When the aqueous cleavage of the Ge-N bond of GeF3-NH2 (a cluster model of the oxidised surface of a nitride of Ge) by water (3 further explicit waters, in pure water, associative path) is calculated with ωB97M-V/SMD//B3LYP-D4 (remark: this method missed its lab check; no saddle was found, so a constrained structure stands in for it), the electronic energy of the first transition state (Ge-O bond formation) relative to the separated reactants is -15.4 kJ mol⁻¹.
We ran ωB97M-V/SMD//B3LYP-D4 on the aqueous cleavage of the Si-Br bond of Si(SiH3)3-Br (a cluster model of silicon after a halogen's etch) by HF (6 further explicit waters, etchant at 1 mol/L, associative path) (remark: this method missed its lab check; no saddle was found, so a constrained structure stands in for it) and found that its electronic energy of the first transition state (Si-F bond formation) relative to the separated reactants is -27.4 kJ mol⁻¹.